Simulation summary

potassium silver yttrium chloride (KAg2YCl6) (R-3), cell parameters taken from KAg2BiCl6 | optB86b-vdW | calculated band gap 3.1 eV
RbLi2AsBr6 (R-3), cell parameters taken from RbLi2SbBr6 | PBE0 | calculated band gap 4.6 eV
cadmium silver tin telluride (CdAg2SnTe4) (I-42m) | DFT-LDA | calculated band gap 0.0 eV
Sc3Ru2Cu (P4/mmm) | r2SCAN meta-GGA | calculated band gap 0.0 eV
two-layer pseudowollastonite (CaSiO3) (C2/c), under uniaxial strain of -1.2% in the [001] direction | r2SCAN meta-GGA | lowest q = 0 optical phonon frequency ν_opt (minus sign if imaginary) 73.96 cm⁻¹ | average electronic part of the relative permittivity 2.717 | polarization-averaged long-wavelength refractive index 1.648 [expt.: unstrained CaSiO3 (α, pseudowollastonite, C2/c): refractive index = 1.615]
ScVO2Br2 (Pmm2) | rVV10 | electronic DOS in a window of about ±0.4 eV centered on the Fermi energy 0.394 states/eV per atom | DOS spin polarization near E_F 99.99 % | maximum zone-centre vibrational frequency of the computational cell 655.5 cm⁻¹ | maximum local spin moment 1.633 μB | ΔE_mix vs. Pmmn ScOBr and Pmmn VOBr 18.49 meV per atom
CaAs2O6 (P-31m) | DFT (PBEsol) | lowest q = 0 optical phonon frequency ν_opt (minus sign if imaginary) 188.7 cm⁻¹ | Tr(κ_L)/3 at 300 K 15.09 W/(m·K) | lattice thermal conductivity κ_⊥ (normal to c) at 300 K 19.35 W/(m·K) | phonon thermal conductivity along the c-axis at 300 K 6.574 W/(m·K) | directionally averaged lattice thermal conductivity at 300 K without isotope scattering 15.22 W/(m·K)
CaZnIn (I4/mmm) | r2SCAN+SOC | heat of formation -0.4 eV/atom
Al5P2As3 (R3m) | r2SCAN meta-GGA (remark: without LO-TO splitting) | top zone-centre optical mode 460 cm⁻¹
magnesium zinc oxide (MgZnO2) (Pmmn), (100) biaxial strain, ε = +1% | PET-MAD-S 1.6 (machine-learned potential) | Tr(κ_L)/3 at 300 K 10.25 W/(m·K) | directionally averaged lattice thermal conductivity at 300 K without isotope scattering 10.40 W/(m·K)
BaBeSbH (P3m1) | DFT (PBEsol) | lowest q = 0 optical phonon frequency ν_opt (minus sign if imaginary) 111.0 cm⁻¹ | average electronic part of the relative permittivity 10.45 | polarization-averaged long-wavelength refractive index 3.233 | birefringence (n_e − n_o) -0.291
ZrMo2SiC4 (P3m1), -1% biaxial strain in the (10-10) plane | DFT (PBEsol) (remark: without LO-TO splitting) | top zone-centre optical mode 768 cm⁻¹
Sc-Pt-Ni-Sn compound ScPtNiSn (F-43m) | vdW-DF3-opt1 | electronic DOS in a window of about ±0.2 eV centered on the Fermi energy 0.583 states/eV per atom | mean magnitude of the group velocity on the Fermi surface 4.615 10⁵ m/s
copper manganese selenide (Cu4MnSe4) (I-42m), under 8 GPa | r2SCAN meta-GGA | electronic DOS in a window of about ±0.2 eV centered on the Fermi energy 0.403 states/eV per atom | DOS spin polarization near E_F 46.92 % | maximum local spin moment 3.739 μB
gold silver tin antimonide (Au2Ag2SnSb) (I4mm) | SOGGA11 | volume per atom 21 Å^3/atom
half-Heusler ZrCoAs, (001) biaxial strain, ε = +2.4% | HSE06 hybrid DFT | calculated lowest direct bandgap 2.390 eV | strain-induced change in total energy 18.40 meV per atom | average in-plane stress (σ_xx + σ_yy)/2 (tensile > 0) 7.559 GPa